{"formula": "LiF", "sg": "Fm-3m", "case": "(001) in-plane biaxial strain of +1%, no out-of-plane cell relaxation", "measured": "unstrained LiF (Fm-3m): static permittivity 8.81", "xc": "DFT (PBE)", "ε(0)": 11.9}